Within r2SCAN+rVV10+SOC, a (112̄0) slab of Pb₂SnSTe₂ (P3m1) (6.6 Å thin film) is found to have a calculated direct band gap of 0.666 eV.
A (101)-oriented film of Nb₂Pt (thickness: approx. 12 Å) was studied in HSE06, where its calculated band-gap energy equals 0.00 eV.
A substitutional Re impurity at the Si site in α-quartz SiO₂ (P3₂21) (on 1 of 9 sublattice sites) was studied in HSE06 (remark: doubtful: differences from other cells or methods may come from unequal k-meshes, smearings or other settings), where its largest single-site spin moment (m_max) equals 0.513 μ_B.
A substitutional O impurity at the N site (site 1 of 2) in Y₅ZrN₆ (C2/m) (on 1 of 18 sublattice sites) was studied in LDA (remark: doubtful: it includes the strain energy of another functional's geometry), where its substitutional energy equals -2.57 eV.
Within HSE06, a substitutional Cu impurity at the Mn site (next to 3 Br and 3 Cl) in Mn₂Cl₂BrI (Cm) (on 1 of 8 sublattice sites) (remark: doubtful: it includes the strain energy of another functional's geometry) is found to have a substitutional energy of 2.94 eV.
Within r2SCAN+SOC, a (100) slab of MgRu₂Ge₂ (I4/mmm) (8.4 Å thin film) is found to have a near-Fermi-level density of states (DOS, window half-width ≈ 0.2 eV) of 0.478 states/eV per atom.
Co₃GaAl₂In (C2/m) was studied in vdW-DF2, where its total magnetic moment per atom equals 0.12 μB per atom.
A substitutional Ag impurity at the Au site (5-fold site) in Ba₂Au₃CuAs₄ (C222) (on 1 of 9 sublattice sites) was studied in r2SCAN, where its near-Fermi-level density of states (DOS, window half-width ≈ 0.4 eV) equals 0.355 states/eV per atom.
Within LDA, a substitutional Sb impurity at the P site in ordered ScP₀.₅As₀.₅ (R3̄m) (on 1 of 13 sublattice sites) is found to have a near-Fermi-level density of states (DOS, window half-width ≈ 0.4 eV) of 0.170 states/eV per atom.
NbP4 (C2/c) was studied in mBEEF, where its calculated band-gap energy equals 0.00 eV.
ordered Sn₀.₃₇₅Si₀.₁₂₅Ge₀.₅ (Pmm2) was studied in HSE06, where its near-Fermi-level density of states (DOS, window half-width ≈ 0.4 eV) equals 0.035 states/eV per atom.
A (110) slab of ordered Ta₀.₅Nb₀.₅Mo (P4/mmm) (4.5 Å thin film) was studied in r2SCAN+SOC, where its near-Fermi-level density of states (DOS, window half-width ≈ 0.2 eV) equals 1.281 states/eV per atom.
Within MGGAC, the (10-10) surface of MgLaRu (P-62m) (18.8 Å film) is found to have an E_vac − EF of 2.72 eV.
A (100) slab of Ag₂Ga₂SSe₃ (C2) (10.9 Å thin film) was studied in HSE06, where its ionization potential equals 6.75 eV.
Within r2SCAN+SOC, HfTi₅Nb₂N₈ (I4/mmm) is found to have a near-Fermi-level density of states (DOS, window half-width ≈ 0.4 eV) of 0.446 states/eV per atom.
A (010) slab of NbP₂ (C2/m) (4.9 Å thin film) was studied in r2SCAN, where its E_surf equals 1.93 J/m².